Computed values

crystal  system  theory  d_min(H–Ni), adsorbate H to surface Ni [Å]
atomic H adsorbed on Ni-terminated δ-Ni2Si(100) (axes b < a < c) precovered with 22.9 Ni per nm²  lateral cell area: 1.05 nm²  rev-vdW-DF2  1.69